amorphous InGaZnO<sub>4</sub>, Ga atom (bonded to 4 O; 3.55 Å from the defect) at an O vacancy holding one H (charge +1; as H on metal; the missing O was bonded to 1 Ga and 3 Zn; nearest metals Zn at 1.8 Å, Zn at 1.9 Å, Zn at 2.6 Å, Ga at 3.0 Å and In at 3.4 Å) / LAK on r2SCAN geometries (remark: such values missed their lab check; a learned potential made the glass) / ⁷¹Ga quadrupolar coupling constant C_Q 18.8 MHz